DFT results

surface reaction MoO2I2* + Si* ⟶ MoO2I* + SiI* on the Mo(321) slab | RPBE//rev-vdW-DF2 (remark: no saddle, and the path may rise further; the top lies below the separated reactants or products) | top of the proposed energy profile, referenced to the individually adsorbed reactants 1.26 eV